Am2O2I (C2/m); DFT-r2SCAN; avg. Bader charge (Am): 1.73 e; avg. Bader charge (O): -1.35 e; avg. Bader charge (I): -0.77 e
C14H15N5O6 (Pc); r2SCAN+rVV10; avg. Bader charge (C): 0.49 e; avg. Bader charge (H): 0.20 e; avg. Bader charge (O): -0.98 e; avg. Bader charge (N): -0.79 e
TiTaFe2 (Fm-3m); DFT-r2SCAN; avg. Bader charge (Ti): 1.33 e; avg. Bader charge (Ta): 0.71 e; avg. Bader charge (Fe): -1.02 e
Ir2HfGa (P4/mmm); DFT-r2SCAN; avg. Bader charge (Ir): -1.21 e; avg. Bader charge (Hf): 1.87 e; avg. Bader charge (Ga): 0.55 e
Mg3Hf2In3 (Pmmm); DFT-r2SCAN; avg. Bader charge (Mg): 1.42 e; avg. Bader charge (Hf): 0.03 e; avg. Bader charge (In): -1.44 e
NiS3O9 (Cc); r2SCAN+U; avg. Bader charge (Ni): 1.50 e; avg. Bader charge (S): 3.52 e; avg. Bader charge (O): -1.34 e
Co5Ni (Amm2); DFT-r2SCAN; avg. Bader charge (Co): 0.03 e; avg. Bader charge (Ni): -0.17 e
FeRhIr4 (Pmmm); DFT-r2SCAN; avg. Bader charge (Fe): 0.75 e; avg. Bader charge (Rh): 0.08 e; avg. Bader charge (Ir): -0.21 e
WFeP (Pnma); DFT-r2SCAN; avg. Bader charge (W): 0.91 e; avg. Bader charge (Fe): 0.07 e; avg. Bader charge (P): -0.99 e
Na2CaTiO4 (I-42m); DFT-r2SCAN; avg. Bader charge (Na): 0.86 e; avg. Bader charge (Ca): 1.57 e; avg. Bader charge (Ti): 2.19 e; avg. Bader charge (O): -1.37 e
Ti3RuIr2 (P4/mmm); DFT-r2SCAN; avg. Bader charge (Ti): 1.51 e; avg. Bader charge (Ru): -1.40 e; avg. Bader charge (Ir): -1.57 e
TaWMo (I4mm); DFT-r2SCAN; avg. Bader charge (Ta): 0.66 e; avg. Bader charge (W): -0.43 e; avg. Bader charge (Mo): -0.23 e
Ba2ZnIn3Ga4 (P-4m2); DFT-r2SCAN; avg. Bader charge (Ba): 1.23 e; avg. Bader charge (Zn): -0.15 e; avg. Bader charge (In): -0.21 e; avg. Bader charge (Ga): -0.42 e
(HBr)2(HI) (Cmc21); r2SCAN+rVV10; avg. Bader charge (H): 0.13 e; avg. Bader charge (I): 0.01 e; avg. Bader charge (Br): -0.20 e
Sr2Au4Sn3Bi (P-4m2); DFT-r2SCAN; avg. Bader charge (Sr): 1.47 e; avg. Bader charge (Au): -0.98 e; avg. Bader charge (Sn): 0.29 e; avg. Bader charge (Bi): 0.12 e
ScPdAg (Cmcm); DFT-r2SCAN; avg. Bader charge (Sc): 1.61 e; avg. Bader charge (Pd): -1.21 e; avg. Bader charge (Ag): -0.40 e
SrAgAl3 (Cmcm); DFT-r2SCAN; avg. Bader charge (Sr): 1.35 e; avg. Bader charge (Ag): -1.79 e; avg. Bader charge (Al): 0.15 e
VMn2As (Fm-3m); DFT-r2SCAN; avg. Bader charge (V): 0.60 e; avg. Bader charge (Mn): 0.24 e; avg. Bader charge (As): -1.09 e
Nb2MnSi2 (C2/m); DFT-r2SCAN; avg. Bader charge (Nb): 0.96 e; avg. Bader charge (Mn): -0.02 e; avg. Bader charge (Si): -0.95 e
InPoI (P21/c); r2SCAN+rVV10; avg. Bader charge (In): 0.77 e; avg. Bader charge (Po): -0.26 e; avg. Bader charge (I): -0.51 e
Hf4GeC3 (P63/mmc); DFT-r2SCAN; avg. Bader charge (Hf): 1.90 e; avg. Bader charge (Ge): -1.19 e; avg. Bader charge (C): -2.14 e
Hf3NbIn2 (Cmmm); DFT-r2SCAN; avg. Bader charge (Hf): 0.86 e; avg. Bader charge (Nb): -0.39 e; avg. Bader charge (In): -1.09 e
C3S8 (P-1); r2SCAN+rVV10; avg. Bader charge (C): -0.42 e; avg. Bader charge (S): 0.16 e
TaI2Br2 (Immm); r2SCAN+rVV10; avg. Bader charge (Ta): 1.77 e; avg. Bader charge (I): -0.37 e; avg. Bader charge (Br): -0.51 e